compound & case & method & result & lab value \\
\hline
perovskite CaCsH$_3$ & ion: H, by: vacancy, directions: 1 & r2SCAN (on a learned potential's structures, which DFT didn't relax again where its forces were small, with any size correction from that potential's own relaxations) & activation energy for hydrogen vacancy hopping 0.44 eV & - \\
A15 V$_3$Si & - & r2SCAN meta-GGA & mass density 5.87 g/cm3; cohesive energy per atom 5.18 eV/atom; total DOS at the Fermi energy 1.21 per eV per atom & density 5.706 g/cm³ (X-ray) \\